First-principles data

rearrangement of Hf(NH₃)I₃* into Hf(NH₂)(HI)I₂* on the Hf/N termination of HfN(100) by harmonic transition-state theory on RPBE//rev-vdW-DF2 (remark: the program warned about an electronic state) -> base-10 logarithm of the forward reaction rate constant in s⁻¹ at 200 °C -1.4, base-10 logarithm of the forward reaction rate constant in s⁻¹ at 300 °C 1.2, base-10 logarithm of the forward reaction rate constant in s⁻¹ at 400 °C 2.9, log10(k_rev/s⁻¹) at 300 °C 7.9